r²SCAN-D4/SMD//B3LYP-D4 gives the aqueous cleavage of the Sn-O bond of Sn(CH3)2(OH)-OSn(OH)2CH3 (a cluster model of a tin-oxo resist) by H3PO4 (3 further explicit waters, etchant at 1 mol/L, a path on which the metal first binds the new group) (remark: this method missed its lab check; no saddle was found, so a constrained structure stands in for it; includes the metal's uptake of water; the metal may hold too few waters; forms with a further bridge, which can be much lower, were left out) a Gibbs free energy change ΔG on going from the separated reactants to the second TS (Sn–O scission) at 25 °C of -24.8 kJ mol⁻¹.
r²SCAN-D4/SMD//B3LYP-D4 gives the cleavage of the Ge–Ge bond in the Ge cluster model GeH(GeH$_{3}$)(OH)-GeH$_{3}$ by aqueous NH$_{2}$O⁻ (1 M etchant, 3 more waters treated explicitly, associative channel) (remark: this method missed its lab check; the vibrations don't confirm a saddle) a Gibbs free energy of TS2 (Ge–Ge bond cleavage) relative to the separated reactants at 25 °C of 68.4 kJ mol⁻¹.
PBE0-D3(BJ)/SMD//B3LYP-D4 predicts that the aqueous cleavage of the Ge-Si bond of Ge(OH)2-Si on an edge of a ten-atom cage cut from silicon and capped with H, as on a (100) face, with Si elsewhere (a cluster model of SiGe) by F⁻ (1 M etchant, 3 more waters treated explicitly, associative channel) (remark: this method missed its lab check; no saddle was found, so a constrained structure stands in for it) has a Gibbs free energy change ΔG on going from the separated reactants to the second TS (Ge–Si scission) at 25 °C of 102.1 kJ mol⁻¹.
LC-ωPBE-D3(BJ)/SMD//B3LYP-D4 gives the aqueous cleavage of the Si-O bond of Si(OSiH3)3-OH (a cluster model of SiO2) by water (helped by NH3) (3 further explicit waters, etchant at 1 mol/L, associative path) (remark: this method missed its lab check; in ωB97M-V/SMD it lies below a neighboring minimum, so is no barrier from that side) a relative Gibbs energy of TS2 (hydrogen transfer, 25 °C, separated reactants as zero) of 41.7 kJ mol⁻¹.
r²SCAN-D4/SMD//B3LYP-D4 gives the aqueous cleavage of the Si-Si bond of SiF-Si at a corner of a ten-atom cage cut from silicon and capped with H, as on a (111) face (a cluster model of silicon) by acid hydrolysis with H3O⁺ (1 M etchant, 3 more waters treated explicitly, associative channel) (remark: this method missed its lab check; no saddle was found, so a constrained structure stands in for it; probably too high, as the hydronium must stay beside the bond) a G(TS2) − G(separated reactants) for Si–Si cleavage with H transfer at 25 °C of 162.3 kJ mol⁻¹.
LC-ωPBE-D3(BJ)/SMD//B3LYP-D4 predicts that the aqueous oxidation of the Ge-H bond of Ge(GeH3)2F-H (a cluster model of germanium) by peracetic acid (3 further explicit waters, etchant at 1 mol/L, multistep oxidation) (remark: this method missed its lab check) has a Gibbs energy of the second transition state relative to the separated reactants (Ge-O forms, H-O forms, Ge-H breaks and O-O breaks, 25 °C) of 147.1 kJ/mol.
ωB97M-V/C-PCM//B3LYP-D4 predicts that the aqueous cleavage of the Si-O bond of Si(OH)2-O in the ring Si(OH)2O(Si(OH)2O) (a cluster model of strained SiO2) by water (helped by H3PO4) (1 M etchant, 3 more waters treated explicitly, associative channel) (remark: this method missed its lab check) has a relative Gibbs energy of TS2 (hydrogen transfer, 25 °C, separated reactants as zero) of 31.8 kJ mol⁻¹ and a ΔG(separated reactants → adduct Int2) at 25 °C of 24.5 kJ mol⁻¹.
PBE0-D3(BJ)/SMD//B3LYP-D4 predicts that aqueous Si–N cleavage of the Si(NH$_{2}$)$_{2}$F-N(SiH$_{3}$)$_{2}$ cluster model of SiN_x with water as the reactant and NH$_{3}$ as the promoter (1 M etchant, 3 more waters treated explicitly, associative channel) (remark: this method missed its lab check; in ωB97M-V/SMD it lies below a neighboring minimum, so is no barrier from that side) has a relative Gibbs energy of TS2 (hydrogen transfer, 25 °C, separated reactants as zero) of 28.3 kJ mol⁻¹, a Gibbs energy ΔG of transition state 3 (hydrogen transfer step) with respect to infinitely separated reactants at 25 °C of 13.6 kJ mol⁻¹, a TS4 Gibbs energy ΔG referenced to the separate reactants at 25 °C (transfer of hydrogen) of 23.7 kJ mol⁻¹ and a Gibbs energy of the sixth transition state relative to the separated reactants, H transfer, 25 °C of 26.1 kJ mol⁻¹.
LC-ωPBE-D3(BJ)/SMD//B3LYP-D4 gives aqueous Ge–Ge hydrolysis of the germanium model cluster GeH$_{2}$(GeH$_{3}$)–GeH$_{3}$ (direct mechanism in pure water, no adduct, 2 extra explicit H2O) (remark: this method missed its lab check; in ωB97M-V/SMD it lies below a neighboring minimum, so is no barrier from that side) a G(TS2, 2 H transfers) − G(separated reactants) at 25 °C of 177.5 kJ mol⁻¹.
r²SCAN-D4/SMD//B3LYP-D4 predicts that aqueous HCl etching of the Hf–O bond of Hf(OH)$_{3}$-OY(OH)$_{2}$(H$_{2}$O) (cluster model of doped/mixed HfO$_{2}$) (3 additional explicit water molecules, 1 M preassociated etchant, incoming ligand binds to the metal first) (remark: this method missed its lab check; includes the metal's uptake of water; the metal may hold too few waters; forms with a further bridge, which can be much lower, were left out) has a Gibbs free energy change ΔG on going from the separated reactants to the second TS (Hf–O scission) at 25 °C of -88.7 kJ mol⁻¹ and a G(product complex) − G(separated reactants) at 25 °C of -118.6 kJ mol⁻¹.
LC-ωPBE-D3(BJ)/SMD//B3LYP-D4 gives the aqueous oxidation of the Si-Si bond of Si(OH)3-SiH2CH3 (a cluster model of carbon-doped silicon) by peracetic acid (3 additional explicit water molecules, 1 M etchant, stepwise oxidation) (remark: this method missed its lab check; in ωB97M-V/SMD it lies below a neighboring minimum, so is no barrier from that side) a relative Gibbs energy of TS2 (hydrogen transfer, 25 °C, separated reactants as zero) of 60.0 kJ mol⁻¹.
ωB97M-V/SMD//B3LYP-D4 predicts that the aqueous cleavage of the Hf-O bond of HfF3-OSi(OH)3 (a cluster model of a silicate of Hf) by HF2⁻ (3 further explicit waters, etchant at 1 mol/L, a path on which the metal first binds the new group) (remark: this method missed its lab check; includes the metal's uptake of water; the metal may hold too few waters; forms with a further bridge, which can be much lower, were left out) has a ΔG(separated reactants → TS2) for Hf–F bond formation with transfer of H at 25 °C of -80.9 kJ mol⁻¹, a relative Gibbs energy ΔG of INT2 (bond uncleaved, incoming non-water group bound to the metal, 25 °C, separated reactants as zero) of -125.1 kJ mol⁻¹ and a free-energy change from the separated reactants to the third intermediate at 25 °C (scissile bond intact, incoming non-water group coordinated to the metal) of -134.6 kJ mol⁻¹.